{"formula": "MnGeO2", "sg": "Cmc21", "xc": "rev-vdW-DF2", "mean electron effective mass [m_e]": 0.42}
{"formula": "HfGeSeTe3", "sg": "Cmc21", "xc": "rev-vdW-DF2", "computed smallest direct gap [eV]": 0.481}
{"formula": "Ta5C3P2", "sg": "R-3m, no. 166", "xc": "HSE12s", "density of states within about 0.2 eV of the Fermi level [states/eV per atom]": 0.211}
{"formula": "YAuCu4", "sg": "F-43m, no. 216", "xc": "r²SCAN", "density of states within about 0.2 eV of the Fermi level [states/eV per atom]": 0.555, "shear modulus (Hill average) [GPa]": 38.90, "Young's modulus (Hill average) [GPa]": 106.2, "elastic constant C11 [GPa]": 185.3, "elastic constant C12 [GPa]": 103.3, "elastic constant C44 [GPa]": 37.58}